Computed values

HISS + transition-state theory with a kT/h prefactor gives a regular O atom near the interface of SiO2 on Si0.75Ge0.25(001) strained to Si (0.2 Å into the Si0.75Ge0.25 from interface 2, total charge +1, reaction: H in a bond of the channel → H on the interface's O) (remark: one path at one site in one model; more than one step, with one saddle converged; not checked against measurements) a log10 of the zero-point-corrected forward rate per second (at 125 °C) of -8.6, a log10 of the zero-point-corrected forward rate per second (at 400 °C) of 0.4, a log10 of the zero-point-corrected reverse rate per second (at 125 °C) of -7.3 and a log10 of the zero-point-corrected reverse rate per second (at 400 °C) of 1.2.
RPBE + transition-state theory with a kT/h prefactor gives an O vacancy near the interface of SiO2 on the polar faces of 4H-SiC (model 3) (0.6 Å into the amorphous SiO2 from interface 1, the Si face, (0001), of 4H-SiC against SiO2, total charge 0, reaction: Si-Si + H2 → Si-H + H-Si) (remark: one path at one site in one model; not checked against measurements) a log10 of the zero-point-corrected forward rate per second (at 125 °C) of -22.7, a log10 of the zero-point-corrected forward rate per second (at 400 °C) of -7.9, a log10 of the zero-point-corrected reverse rate per second (at 125 °C) of -0.3 and a log10 of the zero-point-corrected reverse rate per second (at 400 °C) of 5.3.
r2SCAN+rVV10 + transition-state theory with a kT/h prefactor predicts that a Si dangling bond (three O back bonds) near the SiO₂/Si(001) interface (model 2) (2.6 Å into the amorphous SiO2 from interface 1, total charge 0, reaction: Si-Cl + H2O → Si-OH + HCl) (remark: one path at one site in one model; not checked against measurements) has a log10 of the zero-point-corrected forward rate per second (at 125 °C) of -1.5, a log10 of the zero-point-corrected forward rate per second (at 400 °C) of 4.6, a log10 of the zero-point-corrected reverse rate per second (at 125 °C) of -8.0 and a log10 of the zero-point-corrected reverse rate per second (at 400 °C) of 0.8.